Calculated properties

Calculations on rhombohedral Ni1 Pd1 (space group R-3m, rhombohedral) (+1.5% biaxial strain in the (0001) plane) with SevenNet-0 (machine-learned potential) yield a V/N of 13.7 Å3/atom. Calculations on tetragonal Ca1 O6 Sr1 Zr2 (space group P4/mmm, tetragonal) with PBE yield a formation enthalpy of -3.21 eV atom⁻¹.